Computed values

Q: What does BLYP give for trigonal Cr1 Mo1 N2 in #164?
A: The average volume per atom is 9.6 Å3/atom.